First-principles data

* carbon substituted for silicon near the interface of SiO₂ with the (11̄00) face of 4H-SiC, 0.3 Å into the 4H-SiC from interface 2, at a site bonded to 3 C + 1 O: HISS (remark: one site in one model; includes a wider rearrangement of the stack; the same calculation in HSE06 missed its lab check) spacing of the (q/q−1) and (q+1/q) charge transition levels, U_eff = ε(q/q−1) − ε(q+1/q), at q = +1 -0.66 eV
* H_i in the interface region of HfO₂ on In-terminated InAs(001), 7.1 Å into the InAs from interface 2, the lower cation-terminated (001) face of InAs against HfO2, bonded to 1 As at charge +1, bonded to 1 In at charge -1: HSE06 (remark: one site in one model; its depth differs with its charge; this method missed its lab check) spacing of the (q/q−1) and (q+1/q) charge transition levels, U_eff = ε(q/q−1) − ε(q+1/q), at q = 0 -0.95 eV
* Si vacancy near the interface of HfO₂/SiO₂ on Si (001), 1.7 Å into the Si from interface 1, the upper (001) face of Si against SiO2, at a site bonded to 4 Si: HISS (remark: one site in one model; includes a wider rearrangement of the stack; not converged with the cell's size; the same calculation in HSE06 missed its lab check) spacing of the (q/q−1) and (q+1/q) charge transition levels, U_eff = ε(q/q−1) − ε(q+1/q), at q = -1 0.70 eV
* N_O near the a-HfO₂/a-InGaZn₄O₇ interface, 1.7 Å into the amorphous HfO2 from interface 2, at a site bonded to 3 Hf: r2SCAN (remark: one site in one model; includes a wider rearrangement of the stack; not converged with the cell's size; its depth differs with its charge; the same calculation in HSE06 missed its lab check) spacing of the (q/q−1) and (q+1/q) charge transition levels, U_eff = ε(q/q−1) − ε(q+1/q), at q = +3 -1.17 eV, spacing of the (q/q−1) and (q+1/q) charge transition levels, U_eff = ε(q/q−1) − ε(q+1/q), at q = +2 -0.11 eV, spacing of the (q/q−1) and (q+1/q) charge transition levels, U_eff = ε(q/q−1) − ε(q+1/q), at q = +1 0.64 eV